DFT (r2SCAN) predicts that Zr6Sn16TaTcO48 (space group P-31m, no. 162) has a magnetization M of 0.00 μB/atom.